DFT results

crystal & case & method & remark & result \\
\hline
α-cristobalite SiO2(101) with 4.9 Cl per nm² & etch step (*O)3SiCl + HF(g) + H2O(g) → (*O)2SiClF + *OH + H2O(g) (HF breaking the Si-O back bond, with H2O as the proton's relay), 1.63 nm² cell & RPBE//r2SCAN+rVV10 & r2SCAN+rVV10 missed its lab check on barriers; the product is barely a minimum & energy barrier for the back reaction from the adsorbed product complex -0.02 eV \\
Si(100)-(2×1):Cl with one Cl on each dimer atom & etch step Cl(g) → Cl (on its neighbour Si), with none of the surface's bonds parted (the first reaction of Cl• near the Si-Si back bond of (*O)(*Si)(*SiCl)SiCl; O inserted in one of its back bonds), 1.18 nm^2 surface supercell & HSE06-D3(BJ)//r2SCAN+rVV10 & this method missed its lab check on barriers; a structure isn't fully relaxed; another bond may react more easily; its electronic state is in doubt; semilocal DFT tends to lower or remove radicals' barriers; the etchant has already bound at the start; the path was followed in a higher electronic state; the saddle covers only part of the step; the saddle may be that of another motion & barrier height for the reverse reaction 0.25 eV \\
Ge(100)-(2×1), with one Cl on each dimer atom & etch step (*Ge)2(*GeCl)GeCl + H2O(g) → (*Ge)2(*GeCl)Ge(OH) + HCl(g) (H2O replacing Cl), 1.28 nm² cell & rev-vdW-DF2//r2SCAN+rVV10 & r2SCAN+rVV10 missed its lab check on barriers & energy barrier for the back reaction from the adsorbed product complex 0.00 eV \\